DFT results

According to harmonic transition-state theory on rev-vdW-DF2, the surface reaction HCOOH(ads) → HCOO(ads) + H(ads) on Cp-covered Ru(0001) (1.3 Cp nm⁻²) (surface cell area 1.59 nm²) (remark: this method missed its lab check on clean surfaces' barriers) has a log10(k<sub>1</sub>/s⁻¹), forward step, T = 200 °C of 12.7, a log10(k<sub>1</sub>/s⁻¹), forward step, T = 300 °C of 12.8, a log10(k<sub>1</sub>/s⁻¹), forward step, T = 400 °C of 12.9 and a log10 of the site-normalized backward rate constant in s⁻¹ at unit coverages, 300 °C of 1.9.

At the harmonic transition-state theory on r²SCAN+rVV10//rev-vdW-DF2 level, the reaction CH3CH2I* → C2H5* + I* on Rh(111) precovered with 9.9 CO per nm² (1.01 nm² cell) (remark: the same calculation in rev-vdW-DF2 missed its lab check on clean surfaces' barriers; the slab's lower magnetic state isn't used) shows a log10(k<sub>1</sub>/s⁻¹), forward step, T = 200 °C of 3.4, a log10(k<sub>1</sub>/s⁻¹), forward step, T = 300 °C of 5.0, a log10(k<sub>1</sub>/s⁻¹), forward step, T = 400 °C of 6.1 and a log10 of the site-normalized backward rate constant in s⁻¹ at unit coverages, 300 °C of 2.5.

At the harmonic transition-state theory on r²SCAN+rVV10//rev-vdW-DF2 level, the reaction CH2CHCHCH* → CH2CHCCH* + H* on Ir(100) (remark: the same calculation in rev-vdW-DF2 missed its lab check on barriers) shows a log10(k<sub>1</sub>/s⁻¹), forward step, T = 200 °C of 10.9, a log10(k<sub>1</sub>/s⁻¹), forward step, T = 300 °C of 11.3, a log10(k<sub>1</sub>/s⁻¹), forward step, T = 400 °C of 11.6 and a log10 of the site-normalized backward rate constant in s⁻¹ at unit coverages, 300 °C of 6.1.

According to harmonic transition-state theory on rev-vdW-DF2, N<sub>2</sub>H<sub>4</sub>(ads) → NH<sub>2</sub>NH(ads) + H(ads) on Mo(110) at a C<sub>6</sub>H<sub>6</sub> precoverage of 1.7 nm⁻² (surface cell area 1.75 nm²) (remark: this method missed its lab check on clean surfaces' barriers) has a log10(k<sub>1</sub>/s⁻¹), forward step, T = 200 °C of 9.0, a log10(k<sub>1</sub>/s⁻¹), forward step, T = 300 °C of 9.6, a log10(k<sub>1</sub>/s⁻¹), forward step, T = 400 °C of 10.1 and a log10 of the site-normalized backward rate constant in s⁻¹ at unit coverages, 300 °C of -2.5.